First-principles data

At the VASP (PBEsol with hybrid band edges) level, GaAs with 5% GaP, doped with 10^17.9 cm⁻³ Be, grown at 1000 °C with anion share 0.7 shows a log₁₀ of the hole density in cm⁻³ of 17.83, an acceptor transition level relative to the VBM of 0.0211 eV and a supersaturation in energy terms of -1.29 eV. According to VASP (PBEsol with hybrid band edges), GaP, doped with 10^17.9 cm⁻³ Be, grown at 725 °C with anion share 0 and 10^−1.5 bar of hydrogen, annealed at 375 °C has a log₁₀ of the hole density in cm⁻³ of 17.81, a log₁₀(compensating charge density/cm⁻³) of 16.02 and a supersaturation in energy terms of -0.212 eV. At the HSE06 defect energies in mass action level, a 4H-SiC crystal grown in hydrogen (10^−1 bar, 1700 °C, anion share 1) with Al incorporated at 10^19.4 cm⁻³ (remark: hydrogen from H2 or its compound with the anion, whichever gives it the lower chemical potential) shows a log₁₀ of the hole density in cm⁻³ of 18.21, a log₁₀(compensating charge density/cm⁻³) of 15.42 and a supersaturation in energy terms of -0.175 eV. According to our DFT code (r²SCAN), ZnTe, doped with 10^18.35 cm⁻³ As, grown at 950 °C with anion share 0.25 has a log₁₀ of the hole density in cm⁻³ of 18.30, a log₁₀(compensating charge density/cm⁻³) of 12.51, a log₁₀ of the solute saturation concentration in cm⁻³ of 20.41 and a supersaturation in energy terms of -1.04 eV. According to VASP (PBEsol), Na-doped CdTe (10^20.7 cm⁻³) grown at 1000 °C with an anion share of 1 has a log₁₀ of the hole density in cm⁻³ of 19.71. At the VASP (PBEsol) level, MgTe–ZnTe alloy (17% ZnTe) doped with N to 10^15.6 cm⁻³, grown at 600 °C, anion share 0.7 and a hydrogen partial pressure of 10^0 bar, with a post-growth anneal at 600 °C shows a log₁₀ of the hole density in cm⁻³ of 15.51 and a supersaturation in energy terms of -0.0875 eV. According to VASP (PBEsol with hybrid band edges), Ge grown at 650 °C and doped with Ga to 10^20.27 cm⁻³ has a log₁₀ of the hole density in cm⁻³ of 20.27. At the HSE (33% exact exchange) defect energies in mass action level, Na-doped CuI (10^17 cm⁻³) grown at 200 °C with an anion share of 0.77 shows a log₁₀ of the hole density in cm⁻³ of 19.94, a log₁₀ of the solute saturation concentration in cm⁻³ of 12.23 and a supersaturation in energy terms of 0.448 eV.